At the HSE level, Cd<sub>2</sub>HgMgSe<sub>4</sub> in I-42m ((001)-plane biaxial strain: -2.4%) shows a lowest optical-branch frequency at the BZ center (negative for an imaginary mode) of 36.03 cm⁻¹.
At the MEAM (force field) level, Mn in R-3m shows a lowest optical-branch frequency at the BZ center (negative for an imaginary mode) of 77.77 cm⁻¹.
According to r²SCAN, AgCu<sub>2</sub>Ir in P4/mmm has a lowest optical-branch frequency at the BZ center (negative for an imaginary mode) of 29.17 cm⁻¹.
According to GGA-PBEsol, Ag<sub>2</sub>P<sub>2</sub>Zr in P-3m1 has a lowest optical-branch frequency at the BZ center (negative for an imaginary mode) of 99.84 cm⁻¹.
According to r²SCAN, Ba<sub>2</sub>C<sub>4</sub>CaO<sub>12</sub>Sr in Pm has a lowest optical-branch frequency at the BZ center (negative for an imaginary mode) of 62.55 cm⁻¹, a mean clamped-ion dielectric constant of 2.686 and a n<sub>avg</sub> (long-wavelength limit, mean over directions) of 1.639.
At the r²SCAN+D3(BJ) level, BiCaF<sub>8</sub>Sb in Cm shows a lowest optical-branch frequency at the BZ center (negative for an imaginary mode) of 40.02 cm⁻¹.
According to SevenNet-l3i5 (machine-learned potential), La2PTe in R-3m has a lowest optical-branch frequency at the BZ center (negative for an imaginary mode) of 85.21 cm⁻¹.
At the GGA-PBEsol level, AgInNa<sub>2</sub>Se<sub>2</sub> in P-6m2 shows a lowest optical-branch frequency at the BZ center (negative for an imaginary mode) of -47.44 cm⁻¹.
According to rVV10, VMoS2Se2 in P-6m2 has a lowest optical-branch frequency at the BZ center (negative for an imaginary mode) of 28.38 cm⁻¹.
According to PET-OMat-S (machine-learned potential), CoZr<sub>2</sub> in I4/mcm has a lowest optical-branch frequency at the BZ center (negative for an imaginary mode) of 97.11 cm⁻¹.
At the DFT-LDA level, zinc metasilicate in Pm-3m shows a lowest optical-branch frequency at the BZ center (negative for an imaginary mode) of -277.8 cm⁻¹.
At the GGA-PBEsol level, Ti5Co in P4/mmm shows a lowest optical-branch frequency at the BZ center (negative for an imaginary mode) of 99.75 cm⁻¹.
At the GGA-PBEsol level, ferroelectric lithium metatantalate in R3c (uniaxial [0001] strain of +3%) shows a lowest optical-branch frequency at the BZ center (negative for an imaginary mode) of 139.8 cm⁻¹, an orientation-averaged phonon thermal conductivity at 300 K of 5.451 W/(m·K), a basal-plane (⊥ c) lattice thermal conductivity at T = 300 K of 4.767 W/(m·K) and a κ<sub>l</sub>,avg (300 K, no isotope scattering) of 5.459 W/(m·K). Measurements on unstrained LiTaO3 (R3c) find a thermal conductivity of 4.2 W/(m K) (single crystal).
According to r²SCAN, BiKO<sub>6</sub>Ti<sub>2</sub> in P4mm (remark: doubtful) has a lowest optical-branch frequency at the BZ center (negative for an imaginary mode) of 82.73 cm⁻¹.
At the r²SCAN level, Hf2S in P63/mmc (+2.4% uniaxial strain along [11-20]) shows a lowest optical-branch frequency at the BZ center (negative for an imaginary mode) of 78.32 cm⁻¹.
According to HSE, BeCu<sub>2</sub> in I4/mmm has a lowest optical-branch frequency at the BZ center (negative for an imaginary mode) of 178.1 cm⁻¹.
According to GGA-PBEsol, Co<sub>3</sub>O<sub>5</sub>Sr<sub>2</sub> in Immm has a lowest optical-branch frequency at the BZ center (negative for an imaginary mode) of 57.69 cm⁻¹.
According to GGA-PBEsol, CSn<sub>7</sub> in Pm (shear strain of +3.6% between the [001] and [010] directions) has a lowest optical-branch frequency at the BZ center (negative for an imaginary mode) of 18.11 cm⁻¹.
At the GGA-PBEsol level, Al<sub>4</sub>CdP<sub>4</sub>Se in R3m shows a lowest optical-branch frequency at the BZ center (negative for an imaginary mode) of 39.04 cm⁻¹, a mean clamped-ion dielectric constant of 8.209, an orientation-averaged phonon thermal conductivity at 300 K of 12.95 W/(m·K), a basal-plane (⊥ c) lattice thermal conductivity at T = 300 K of 17.39 W/(m·K), a κ<sub>l</sub>,avg (300 K, no isotope scattering) of 13.11 W/(m·K) and a n<sub>avg</sub> (long-wavelength limit, mean over directions) of 2.865.
At the PET-OMat-S (machine-learned potential) level, FeGa<sub>2</sub>Si in P6<sub>3</sub>/mmc ((0001)-plane biaxial strain: -1.2%) shows a lowest optical-branch frequency at the BZ center (negative for an imaginary mode) of 98.21 cm⁻¹.
According to HSE, Mo<sub>2</sub>TaTi in F-43m has a lowest optical-branch frequency at the BZ center (negative for an imaginary mode) of 156.3 cm⁻¹.
At the SevenNet-0 (machine-learned potential) level, Ca₅Te₃SSe in #8 shows a lowest optical-branch frequency at the BZ center (negative for an imaginary mode) of 54.04 cm⁻¹.
At the GGA-PBEsol level, Zr2AgAl in P4/mmm shows a lowest optical-branch frequency at the BZ center (negative for an imaginary mode) of 114.5 cm⁻¹.
At the GGA-PBEsol level, chalcopyrite MgSiP2 in I-42d shows a lowest optical-branch frequency at the BZ center (negative for an imaginary mode) of 114.7 cm⁻¹, an orientation-averaged phonon thermal conductivity at 300 K of 17.89 W/(m·K), a basal-plane (⊥ c) lattice thermal conductivity at T = 300 K of 18.52 W/(m·K), a lattice contribution to the c-axis thermal conductivity at 300 K of 16.61 W/(m·K) and a κ<sub>l</sub>,avg (300 K, no isotope scattering) of 18.24 W/(m·K).
At the r²SCAN level, B<sub>4</sub>Nb<sub>3</sub>W in Cm shows a lowest optical-branch frequency at the BZ center (negative for an imaginary mode) of 179.9 cm⁻¹.
At the PET-OMAD-S (machine-learned potential) level, CGe<sub>2</sub>Si<sub>3</sub> in I-4m2 (uniaxial [110] strain of -1.2%) shows a lowest optical-branch frequency at the BZ center (negative for an imaginary mode) of 91.47 cm⁻¹.
According to r²SCAN, ScPb2TaO6 in Amm2 has a lowest optical-branch frequency at the BZ center (negative for an imaginary mode) of 45.83 cm⁻¹, an orientation-averaged phonon thermal conductivity at 300 K of 2.094 W/(m·K) and a κ<sub>l</sub>,avg (300 K, no isotope scattering) of 2.095 W/(m·K).
At the r²SCAN level, CdK<sub>2</sub>S<sub>4</sub>Si in I-42m shows a lowest optical-branch frequency at the BZ center (negative for an imaginary mode) of 75.03 cm⁻¹.
According to GGA-PBEsol, Cu<sub>2</sub>O<sub>4</sub>SnZn in C2/m has a lowest optical-branch frequency at the BZ center (negative for an imaginary mode) of 79.73 cm⁻¹.
According to GGA-PBEsol, ScAgGa in P-6m2 (+1.5% uniaxial strain along [1-100]) has a lowest optical-branch frequency at the BZ center (negative for an imaginary mode) of 93.56 cm⁻¹.
At the MACE-MPA-0 (machine-learned potential) level, VRuIrGa in F-43m shows a lowest optical-branch frequency at the BZ center (negative for an imaginary mode) of 164.7 cm⁻¹.
At the DFT-LDA level, α-KrF2 in I4/mmm shows a lowest optical-branch frequency at the BZ center (negative for an imaginary mode) of 151.9 cm⁻¹.